Calculated properties

Formula; Symmetry; System; Functional; Result
silver copper indium sulfide (AgCuIn2S4); I-42m, no. 121; -; DFT-PBEsol; "lowest zone-centre optic mode frequency (negative when imaginary) 49.00 cm^-1; mean κ_lat (T = 300 K) 3.834 W/(m K); lattice thermal conductivity perpendicular to the c axis at 300 K 4.121 W/(m K); Tr(κL)/3 at 300 K with zero isotopic mass variance 3.851 W/(m K)"
strontium oxide (SrO3); Aea2, no. 41; +4.5% shear strain between [100] and [010]; DFT (r2SCAN); "lowest zone-centre optic mode frequency (negative when imaginary) 62.84 cm^-1; mean electronic dielectric constant ε∞ 2.860; mean long-wavelength refractive index 1.691"
ordered LaAl0.25Ga0.75; Cm, no. 8; +2% biaxial strain in the (001) plane, other dimensions held; DFT (r2SCAN); lowest zone-centre optic mode frequency (negative when imaginary) 65.35 cm^-1
Ga5PAs4; I-4m2; -0.8% biaxial strain in the (001) plane; hybrid DFT (HSE06); lowest zone-centre optic mode frequency (negative when imaginary) 64.84 cm^-1